First-principles data

CaPd3S4 in Pm-3n, Se substituting for S, 1 in 16 | r2SCAN+rVV10 | theoretical HOMO-LUMO energy gap ΔEHL 0.000 eV
B5P2AsSb2 in R3m, Sn substituting for Sb (Sn_Sb) (site 2 of 2), on 1 of 6 sublattice sites | LAK | theoretical HOMO-LUMO energy gap ΔEHL 0.000 eV